hexagonal NbPtS2Se2 in P-6m2 by r2SCAN+rVV10 (remark: doubtful: it includes the strain energy of another functional's geometry) -> formation energy -0.6 eV atom⁻¹
hexagonal CdGeSe2 in P-6m2 by LDA (remark: doubtful: it includes the strain energy of another functional's geometry) -> formation energy -0.1 eV atom⁻¹
cubic Sr2HfFeO6 (strontium hafnium iron oxide) in Fm-3m by AM05 (remark: doubtful: it includes the strain energy of another functional's geometry) -> formation energy -2.8 eV atom⁻¹
TaNbVN3 in P3m1 by PBEsol (remark: doubtful: it includes the strain energy of another functional's geometry) -> formation energy -1.3 eV atom⁻¹
trigonal SiAs2CSe5 in P3m1 by PBE (remark: doubtful: it includes the strain energy of another functional's geometry) -> formation energy 0.4 eV atom⁻¹
orthorhombic InGaAsP in Pmm2 by MS2 (remark: doubtful: it includes the strain energy of another functional's geometry) -> formation energy -0.3 eV atom⁻¹
Eu2Rh3Sn5 in Cmc21 by PBE+U -> formation energy -0.6 eV atom⁻¹
C3Si3N8 in P-6 by PBE (remark: doubtful: it includes the strain energy of another functional's geometry) -> formation energy -0.1 eV atom⁻¹